Calculated properties

Within DFT (r2SCAN), the (110) surface of Mn in I-43m (ending in 2 Mn over 2 Mn and Mn) is found to have a Mn magnetic moment (topmost sites, within atomic spheres) of 3.91 μB. The (010) surface of RuIrO4 in Cmmm (ending in O over RuIrO2) was studied in DFT (r2SCAN), where its Ru magnetic moment (topmost sites, within atomic spheres) equals 0.46 μB. U2W3Si4(0 0 1) surface in P2_1/c, no. 14 (terminated by a half-occupied layer of W, with U beneath) was studied in DFT (r2SCAN), where its U magnetic moment (topmost sites, within atomic spheres) equals 2.41 μB. K2NiO2(0 0 1) surface in I4/mmm, no. 139 (K-terminated, with O beneath) was studied in r2SCAN+U, where its Ni magnetic moment (topmost sites, within atomic spheres) equals 1.36 μB.